With DFT-LDA, we obtain for a two-dimensional structure of TlI (strained +6% along both in-plane axes) an electron affinity of 3.09 eV.
Calculations on a two-dimensional structure of ordered In0.5Ga0.5Se with WC (remark: doubtful) yield an electron affinity of 4.56 eV.
With DFT (r2SCAN), we obtain for a two-dimensional structure of Bi2MgSe4 an electron affinity of 4.18 eV.
Calculations on a two-dimensional structure of BiSbTe3 with PBEsol+D3 (remark: doubtful) yield an electron affinity of 4.33 eV.
Calculations on a sheet of PbCl2 (on the lattice of PbBr2) with DFT (PBE) yield an electron affinity of 4.31 eV.
Calculations on a two-dimensional structure of InBi2Sb3Se9 with r2SCAN+rVV10 (remark: doubtful) yield an electron affinity of 4.64 eV.
Calculations on a sheet of MoSeTe (+2.4% biaxial strain in its plane) with DFT-LDA yield an electron affinity of 4.45 eV.
Calculations on a sheet of WMoS4 with revPBE+SOC yield an electron affinity of 4.09 eV.